First-principles data

crystal  space group  case  method  energy above rivals once emptied of Mg [meV per atom]
Mg4Mn5(AsO4)6  P21/c  element: Mg  r2SCAN+U  87